Compound	Space group	System	measured	Theory	Result
hexagonal Na2AgAuTe2	P-6m2	-	-	LAK	mean density of states in a window of roughly ±0.2 eV centred on EF 0.028 states/eV per atom
MgBiO3	R-3	-2% biaxial strain in the (10-10) plane	-	DFT-PBEsol	frequency of the lowest Γ-point optical mode (negative values denote imaginary frequencies) 96.50 cm⁻¹
monoclinic SrCaMgSe3	C2/c	-	-	DFT-r2SCAN	heat of formation -1.99 eV atom⁻¹
B2 CoFe	-	-2.4% equibiaxial strain in (110)	unstrained CoFe (Pm-3m): saturation moment per atom 2.4 μB (nearly complete atomic order)	rev-vdW-DF2	total magnetic moment per atom 2.20 μB per atom